| compound | symmetry | case | functional | remark | result | experiment |
|---|---|---|---|---|---|---|
| VSiGe | P3112 | - | r2SCAN meta-GGA | - | DOS near E_F (about ±0.4 eV) 0.462 states/eV per atom; mixing enthalpy with respect to P6422 VSi2 and P6422 VGe2 35.61 meV atom⁻¹ | - |
| ZnMn2C(10-10) slab | P63/mmc | 9.7 Å thick film | HSE06 hybrid DFT | - | DOS near E_F (about ±0.2 eV) 0.260 states/eV per atom; spin polarization ratio near the Fermi energy -17.20 %; largest local magnetic moment (spin contribution) 3.659 Bohr magnetons | - |
| Sn5SiC2 | Pm | - | r2SCAN meta-GGA | - | formation energy from the elements 0.67 eV/atom | - |
| Bi2OSF2 | Pmc21 | - | vdW-DF3-opt2 | - | direction-averaged hole mass m_h (harmonic mean) 1.268 m_0 | - |
| SnHf3O8 | P-43m | - | GW (G₀W₀@r²SCAN) | - | calculated electronic band gap 5.97 eV | - |
| Cr4N | Fdd2 | - | OFR2 | - | DOS near E_F (about ±0.2 eV) 1.038 states/eV per atom | - |
| nickel monosilicide(110) slab | P4/mmm | 9.2 Å thick film | DFT (PBEsol) | - | vacuum work function 4.82 eV | NiSi (Pnma): work function 4.82 eV |
| Hf2Se3Te | P3m1 | P substituting for Te (site 1 of 2), 1 in 8 | HSE06+D3(BJ) | doubtful: it includes the strain energy of another functional's geometry | ΔE_sub 1.09 eV | - |
| MnPdSrGe2 | I-4m2 | - | HSE06 hybrid DFT | - | net magnetic moment μ 0.75 μB per atom | - |
| In2La6N | Fm-3m | O_N center, on 1 of 4 sublattice sites | DFT (PBEsol) | - | DOS near E_F (about ±0.4 eV) 1.066 states/eV per atom | - |
| iron(II) carbodiimide | P63/mmc | - | HSE06 hybrid DFT | not the ground state; doubtful: the run may have ended in a false, metastable or unconverged electronic or spin state | calculated electronic band gap 0.00 eV | - |
| AuRh4Ti3(10-10) slab | R-3m | 3.8 Å thick film | HISS | - | vacuum work function 4.13 eV | - |
| Cd3ZnSe3Te | Cm | (010) surface, 10.7 Å film | PET-OMat-S (machine-learned potential) | - | specific surface energy 0.18 J m-2 | - |
| RbCs2AsF6 | Fm-3m | - | DFT-LDA | - | calculated electronic band gap 4.26 eV | - |
| Ag3Fr3Sb2 | R-3m | - | N12 | - | conduction-band effective mass 0.19 m_0 | - |
| Sn2Nb | I4/mmm | - | HSEsol | - | DOS near E_F (about ±0.2 eV) 0.310 states/eV per atom; Fermi velocity averaged over the Fermi surface 7.319 10⁵ m/s | - |
| Ca2RhGeSn | C2/m | V_Ca^{0} center (6-fold site), pure-element reservoirs, 30-atom supercell | r2SCAN meta-GGA | - | defect formation enthalpy ΔH_f 2.58 eV | - |
| Sn2Al2Ba3 | Immm | - | DFT (PBEsol) | - | formation energy from the elements -0.55 eV/atom | - |
| Na2LiTlCl6 | R3 | neutral Li-on-Tl antisite, 40-atom cell | HSE06 hybrid DFT | - | calculated largest energy gap near the Fermi level 3.398 eV; calculated HOMO-LUMO energy gap ΔE_HL 2.769 eV | - |
| α-tungstic oxide | P4/nmm | vanadium-on-tungsten substitution, on 1 of 8 sublattice sites | DFT (PBEsol) | doubtful: the moment doesn't fit the electron count, so bands are partly filled on this k-mesh | calculated largest energy gap near the Fermi level 1.000 eV; calculated HOMO-LUMO energy gap ΔE_HL 0.000 eV | undoped WO3 (P21/c): band gap 2.7 eV (indirect) |
| Al8CuAgW2 | P312 | Nb_W center (next to 9 Al and 3 Cu), on 1 of 6 sublattice sites | PET-OMat-S (machine-learned potential) | - | ΔE_sub -0.48 eV | - |
| InPd2Sb(001) slab | P21/c | 12.3 Å thick film | DFT (PBEsol) | - | vacuum work function 4.42 eV | - |
| SiSn | Fmmm | neutral H interstitial, 32-atom cell, Sn-rich | DFT-LDA | doubtful: it includes the strain energy of another functional's geometry | defect formation enthalpy ΔH_f 0.34 eV | - |
| Sr4P2ClBr | P2/m | V_P^{0} center (site 1 of 2), pure-element reservoirs, 32-atom supercell | HSE06 hybrid DFT | doubtful: it includes the strain energy of another functional's geometry | defect formation enthalpy ΔH_f 4.13 eV | - |
| ZrRhAs | F-43m | neutral Rh interstitial, 24-atom cell, from the pure elements | MACE-MPA-0 (machine-learned potential) | - | defect formation enthalpy ΔH_f 1.64 eV | - |
| Mo3V2Nb4(10-10) slab | P-3m1 | 7.8 Å thick film | DFT (PBEsol) | - | specific surface energy 2.96 J m-2 | - |
| SrCu2O2 | I41/amd | Sc substituting for Cu, 1 in 12 | HSE06 hybrid DFT | - | c 9.607 Å; mean dopant–neighbour distance over the 2 closest atoms 1.968 Å; atomic volume change ΔΩ/Ω_0 5.211 % | - |
| Al3RhRu3Ti | P4mm | - | SevenNet-0 (machine-learned potential) | - | bulk modulus K 207 GPa | - |
| TiV2Ru | F-43m | neutral V-on-Ru antisite, 32-atom cell | MGGAC | - | DOS near E_F (about ±0.4 eV) 1.205 states/eV per atom | - |
| Cs2Na3LiAs2 | Pm | - | TASK | - | calculated largest energy gap near the Fermi level 2.126 eV; calculated HOMO-LUMO energy gap ΔE_HL 2.126 eV | - |
| Ga2CaSr2Ge2(010) slab | Immm | 6.9 Å thick film | HSE06 hybrid DFT | - | vacuum work function 3.37 eV | - |
| Y3Mg8Ca | P3m1 | Ti_Y center (next to 3 Ca, 12 Mg and 1 Y), on 1 of 9 sublattice sites | BLYP | doubtful: it includes the strain energy of another functional's geometry | ΔE_sub 1.43 eV | - |